Calculated properties

1. CaLa2Zn6 in P6/mmm, -0.75% uniaxial strain along [0001]: DFT (PBEsol) D(E) averaged from about 0.2 eV below to about 0.2 eV above EF 0.776 states/eV per atom
2. La3Cu2Sn4 in C2/m, (100) in-plane biaxial strain of -2%: r2SCAN meta-GGA D(E) averaged from about 0.2 eV below to about 0.2 eV above EF 0.428 states/eV per atom, elastic strain energy 10.88 meV/atom, avg. in-plane stress (+ = tension) -3.343 GPa
3. Na2NiS2 in Ibam: DFT (PBEsol) (remark: not the ground state) D(E) averaged from about 0.2 eV below to about 0.2 eV above EF 0.681 states/eV per atom, spin polarisation of the electronic states near the Fermi level 16.12 %, Voigt–Reuss–Hill shear modulus 14.60 GPa, VRH Young's modulus 39.07 GPa, largest local magnetic moment (spin contribution) 0.792 μ_B, Poisson's ratio νH in the Hill approximation 0.338
4. Sr2AgTl in P21/m: DFT-LDA D(E) averaged from about 0.2 eV below to about 0.2 eV above EF 0.857 states/eV per atom
5. dicalcium ruthenate in I4/mmm: HLE17 D(E) averaged from about 0.2 eV below to about 0.2 eV above EF 0.534 states/eV per atom
6. HfPd8 in I4/mmm, uniaxial strain ∥ [001]: +2%: WC D(E) averaged from about 0.2 eV below to about 0.2 eV above EF 0.967 states/eV per atom
7. Ni3Cu2Co2 in C2/m: WC D(E) averaged from about 0.2 eV below to about 0.2 eV above EF 1.030 states/eV per atom, spin polarisation of the electronic states near the Fermi level -65.70 %, largest local magnetic moment (spin contribution) 1.627 μ_B
8. MgCoIrSn in F-43m: MS-B86bl D(E) averaged from about 0.2 eV below to about 0.2 eV above EF 0.442 states/eV per atom, avg. Fermi velocity vF 5.820 10⁵ m/s, spin polarisation of the electronic states near the Fermi level 4.42 %, largest local magnetic moment (spin contribution) 1.287 μ_B
9. Ca2Au5Al2 in P4/mmm, (100) in-plane biaxial strain of +0.5%: BLYP (remark: doubtful) D(E) averaged from about 0.2 eV below to about 0.2 eV above EF 0.486 states/eV per atom
10. HfCrN in P4/nmm, uniaxial strain ∥ [001]: +2%: rev-vdW-DF2 D(E) averaged from about 0.2 eV below to about 0.2 eV above EF 0.508 states/eV per atom
11. Cd3Sn2SeTe4 in Imm2, keeping the Pb3Sn2SeTe4 lattice: r2SCAN meta-GGA D(E) averaged from about 0.2 eV below to about 0.2 eV above EF 0.202 states/eV per atom
12. YSi2 in P6/mmm, +2% uniaxial strain along [0001]: mBEEF D(E) averaged from about 0.2 eV below to about 0.2 eV above EF 0.523 states/eV per atom, avg. Fermi velocity vF 7.245 10⁵ m/s, uniaxial stress (tension positive) 2.078 GPa